DFT results

AlN (aluminum nitride), Au replacing Al, charge 0, spin 1, about C1 symmetry, nucleus: Al with 4 N at 1.86 to 1.89 Å, 3.25 Å from the atom with the most spin; DFT-HSE06 (remark: the isotropic part lacks core polarization); isotropic ²⁷Al hyperfine coupling a -8.01 MHz; axial ²⁷Al hyperfine coupling b (A∥ = a + 2b) 0.26 MHz